Simulation summary

Q: What does v2-sregTM give for Mo2Sn2S7Se (space group P3m1, trigonal) (at 1 GPa) (remark: doubtful: the average over energy may be far from the value at the Fermi level itself, and can even change the other way)?
A: The density of states within about 0.4 eV of the Fermi level is 0.380 states/eV per atom.

Task: estimate the TM result for HfSn3S6Se2 (space group P3m1, trigonal) (remark: doubtful: it includes the strain energy of another functional's geometry).
Answer: energy of formation -0.81 eV per atom

Q: What does LDA give for AgNa2Cl3 (space group P-3m1)?
A: The hole mass (harmonic mean over directions) is 1.492 m_e, the shear modulus (Hill average) is 15.26 GPa, the Young's modulus (Hill average) is 40.70 GPa, the elastic constant C11 is 61.90 GPa and the elastic constant C12 is 28.36 GPa.

Q: What does r2SCAN give for Sc6Zr3SO2 (space group C2/m) (+2.25% shear strain between [001] and [010])?
A: The computed band gap is 0.00 eV.

Task: estimate the GW (G0W0 from HSE06) result for B6P5As (space group Cm) (+1.12% shear strain between [001] and [010]).
Answer: computed band gap 1.95 eV

Task: estimate the r2SCAN result for MgIr2S6 (space group Cmmm).
Answer: energy of formation -0.37 eV per atom

Task: estimate the rev-vdW-DF2 result for WC-type TaN (+6.75% shear strain between [1-100] and [11-20]).
Answer: density of states within about 0.2 eV of the Fermi level 0.034 states/eV per atom, energy relative to the unstrained cell 36.16 meV/atom and shear stress 16.14 GPa

Task: estimate the r2SCAN+rVV10 result for C6H12N2PdS4 (space group P-1, triclinic).
Answer: hole mass (harmonic mean over directions) 2.404 m_e